Formula; Symmetry; Method; Bulk modulus B [GPa]
DyFeB4; Cmmm; r²SCAN; 204
Si3As4; C2/m, no. 12; r²SCAN; 25
niobium diarsenide; C2/m, no. 12; r²SCAN; 135
MgPtGe; F-43m; r²SCAN; 110